Relaxed structures from a DFT study of these cases:
- the etch step (*Si)GeH2(OH) + H(g) → *Si• + GeH3(OH)(g) (H• breaking the last Ge-Si back bond, from the Ge side) on Si(111), with one H on each top Si atom
- the etch step H(g) → H (on the site's neighbour Si), with none of the surface's bonds parted (the first reaction of H• near the Ge-Si back bond of (*Si)GeH2(OH)) on Si(111), with one H on each top Si atom

They can include metastable forms, forms that only their symmetry keeps from distorting, and reference structures, such as a clean host or a free molecule. Many lattices were held, and may come from another functional. Learned potentials proposed many of the starting structures, and made any amorphous part.

A slab (1 Ge, 21 H, 1 O and 54 Si atoms, net moment 1 μB), relaxed in r2SCAN+rVV10 with the first 27 atoms held:
77
Lattice="11.531 0 0 -5.7655 9.9861 0 0 0 27.5" pbc="T T F"
H 1.922 1.11 6
H 5.765 1.11 6
H 9.609 1.11 6
H 0 4.438 6
H 3.844 4.438 6
H 7.687 4.438 6
H -1.922 7.767 6
H 1.922 7.767 6
H 5.766 7.767 6
Si 1.922 1.11 7.496
Si 5.765 1.11 7.496
Si 9.609 1.11 7.496
Si 0 4.438 7.496
Si 3.844 4.438 7.496
Si 7.687 4.438 7.496
Si -1.922 7.767 7.496
Si 1.922 7.767 7.496
Si 5.766 7.767 7.496
Si 0 0 8.28
Si 3.844 0 8.28
Si 7.687 0 8.28
Si -1.922 3.329 8.28
Si 1.922 3.329 8.28
Si 5.766 3.329 8.28
Si -3.844 6.657 8.28
Si 0 6.657 8.28
Si 3.844 6.657 8.28
Si 3.843 -0.001 10.624
Si 7.688 0 10.628
Si 11.529 0 10.627
Si -1.923 3.329 10.628
Si 1.92 3.331 10.628
Si 5.766 3.331 10.629
Si -3.845 6.658 10.627
Si -0.001 6.658 10.627
Si 3.844 6.659 10.63
Si 0 2.219 11.413
Si 3.844 2.217 11.405
Si 7.687 2.219 11.415
Si -1.923 5.548 11.412
Si 1.921 5.55 11.416
Si 5.766 5.55 11.419
Si -3.844 8.878 11.408
Si -0.001 8.878 11.407
Si 3.844 8.876 11.42
Si -0.001 2.219 13.764
Si 3.844 2.212 13.752
Si 7.688 2.219 13.766
Si -1.923 5.55 13.762
Si 1.917 5.555 13.769
Si 5.769 5.554 13.774
Si -3.845 8.874 13.756
Si 0.002 8.875 13.754
Si 3.844 8.874 13.774
Si 1.922 1.105 14.519
Si 5.766 1.106 14.519
Si 9.61 1.109 14.527
Si -0.002 4.438 14.525
Si 3.842 4.432 14.504
Si 7.69 4.437 14.528
Si -1.921 7.77 14.519
Si 1.918 7.773 14.538
Si 5.769 7.773 14.54
H 1.929 1.104 16.015
H 5.76 1.101 16.015
H 9.612 1.115 16.022
H -0.01 4.439 16.02
H 7.7 4.438 16.023
H -1.921 7.772 16.015
H 1.89 7.786 16.028
H 5.795 7.788 16.031
Ge 3.815 4.382 16.884
O 3.808 6.125 17.33
H 2.562 3.711 17.468
H 5.062 3.711 17.495
H 3.82 6.243 18.285
H 4.424 4.2 19.469

A slab (1 Ge, 21 H, 1 O and 54 Si atoms, net moment 1 μB), relaxed in r2SCAN+rVV10 with the first 27 atoms held:
77
Lattice="11.531 0 0 -5.7655 9.9861 0 0 0 27.5" pbc="T T F"
H 1.922 1.11 6
H 5.765 1.11 6
H 9.609 1.11 6
H 0 4.438 6
H 3.844 4.438 6
H 7.687 4.438 6
H -1.922 7.767 6
H 1.922 7.767 6
H 5.766 7.767 6
Si 1.922 1.11 7.496
Si 5.765 1.11 7.496
Si 9.609 1.11 7.496
Si 0 4.438 7.496
Si 3.844 4.438 7.496
Si 7.687 4.438 7.496
Si -1.922 7.767 7.496
Si 1.922 7.767 7.496
Si 5.766 7.767 7.496
Si 0 0 8.28
Si 3.844 0 8.28
Si 7.687 0 8.28
Si -1.922 3.329 8.28
Si 1.922 3.329 8.28
Si 5.766 3.329 8.28
Si -3.844 6.657 8.28
Si 0 6.657 8.28
Si 3.844 6.657 8.28
Si 3.844 -0.001 10.629
Si 7.687 0.002 10.627
Si 1.917 3.33 10.627
Si 5.759 3.331 10.629
Si 9.607 3.326 10.627
Si -3.843 6.655 10.629
Si 0.007 6.651 10.631
Si 3.84 6.659 10.627
Si -5.762 9.984 10.623
Si -0.002 2.215 11.407
Si 3.835 2.222 11.413
Si 7.681 2.222 11.413
Si -1.917 5.546 11.407
Si 1.935 5.54 11.44
Si 5.758 5.552 11.411
Si -3.842 8.874 11.412
Si 0.003 8.871 11.406
Si 3.846 8.879 11.405
Si -0.006 2.212 13.753
Si 3.824 2.193 13.761
Si 7.672 2.227 13.762
Si -1.899 5.54 13.752
Si 1.951 5.518 13.802
Si 5.778 5.574 13.758
Si -3.832 8.869 13.762
Si 0.008 8.861 13.752
Si 3.852 8.888 13.752
Si 1.906 1.097 14.528
Si 5.758 1.091 14.51
Si 9.598 1.118 14.518
Si 0.011 4.418 14.537
Si 7.699 4.453 14.51
Si -1.91 7.754 14.522
Si 1.943 7.76 14.504
Si 5.769 7.782 14.526
Si 4.012 4.34 14.729
H 5.104 3.718 15.69
H 1.906 1.099 16.023
H 5.753 1.08 16.004
H 9.607 1.115 16.014
H -0.04 4.388 16.025
H 7.704 4.459 16.004
H -1.909 7.757 16.017
H 1.948 7.848 16.003
H 5.763 7.783 16.022
Ge 3.404 4.715 17.072
H 1.817 6.411 17.201
O 1.851 5.494 17.5
H 3.295 3.337 17.721
H 4.568 5.527 17.66

A slab (1 Ge, 21 H, 1 O and 54 Si atoms, net moment 1 μB), relaxed in r2SCAN+rVV10 with the first 27 atoms held:
77
Lattice="11.531 0 0 -5.7655 9.9861 0 0 0 27.5" pbc="T T F"
H 1.922 1.11 6
H 5.765 1.11 6
H 9.609 1.11 6
H 0 4.438 6
H 3.844 4.438 6
H 7.687 4.438 6
H -1.922 7.767 6
H 1.922 7.767 6
H 5.766 7.767 6
Si 1.922 1.11 7.496
Si 5.765 1.11 7.496
Si 9.609 1.11 7.496
Si 0 4.438 7.496
Si 3.844 4.438 7.496
Si 7.687 4.438 7.496
Si -1.922 7.767 7.496
Si 1.922 7.767 7.496
Si 5.766 7.767 7.496
Si 0 0 8.28
Si 3.844 0 8.28
Si 7.687 0 8.28
Si -1.922 3.329 8.28
Si 1.922 3.329 8.28
Si 5.766 3.329 8.28
Si -3.844 6.657 8.28
Si 0 6.657 8.28
Si 3.844 6.657 8.28
Si 0.002 0.002 10.627
Si 3.844 0 10.627
Si 7.688 0.001 10.628
Si -1.92 3.328 10.628
Si 1.922 3.33 10.63
Si 5.766 3.328 10.627
Si -3.843 6.657 10.624
Si 0.001 6.657 10.629
Si 3.844 6.657 10.629
Si 0.002 2.22 11.418
Si 3.844 2.218 11.411
Si 7.689 2.219 11.414
Si -1.922 5.548 11.408
Si 1.923 5.548 11.422
Si 5.769 5.548 11.409
Si -3.843 8.875 11.409
Si 0.001 8.877 11.412
Si 3.847 8.877 11.409
Si 0.003 2.222 13.771
Si 3.843 2.219 13.761
Si 7.69 2.219 13.764
Si -1.923 5.547 13.755
Si 1.922 5.542 13.777
Si 5.766 5.545 13.757
Si -3.842 8.873 13.759
Si -0.004 8.879 13.763
Si 3.85 8.88 13.758
Si 1.925 1.104 14.523
Si 5.767 1.112 14.525
Si 9.612 1.11 14.527
Si -0.007 4.441 14.533
Si 3.85 4.435 14.53
Si 7.689 4.438 14.522
Si -1.922 7.763 14.524
Si 1.926 7.773 14.511
Si 5.767 7.763 14.521
H 1.935 1.086 16.019
H 5.766 1.114 16.021
H 9.609 1.103 16.022
H -0.025 4.449 16.027
H 7.695 4.436 16.018
H -1.922 7.761 16.018
H 1.931 7.808 16.011
H 5.761 7.766 16.017
Ge 3.857 4.465 16.928
H 1.044 2.889 17.052
H 2.349 6.218 17.204
H 3.719 3.072 17.541
H 5.114 5.164 17.474
O 2.402 5.317 17.541

A free molecule (1 Ge, 4 H and 1 O atoms), relaxed in r2SCAN+rVV10:
6
pbc="F F F"
Ge 0.395 0.184 0.086
H 1.615 -0.614 -0.363
H 0.539 1.654 -0.29
O -1.011 -0.461 -0.809
H -1.69 -0.783 -0.211
H 0.152 0.02 1.587
